{"formula": "o-hafnium oxide", "sg": "Pca2₁", "case": "N replacing O, on the 4a site with 3 Hf + 1 O neighbours at a mean 2.21 Å", "xc": "r2SCAN with HSE06 band edges", "remark": "a further charge may be stable; this method missed its lab check", "lowest stable charge [e]": -1}
{"formula": "α-Al2O3", "sg": "R-3c", "case": "C on Al's site next to Ge on Al's site, charge +2, atom: C with 3 O at 1.30 Å, part of the defect", "xc": "r2SCAN ΔSCF", "remark": "such values missed their lab check; less sure, as charge may have moved towards the hole", "core-level C 1s binding-energy shift (relative to C on Al's site at charge +1) [eV]": 0.33, "final-state (screening) part of the C 1s shift (relative to C on Al's site at charge +1) [eV]": 0.05}